formula, space group, theory, average volume per atom [Å³/atom]
orthorhombic Ca₄SSe₃, Cmmm, DFT (r2SCAN), 25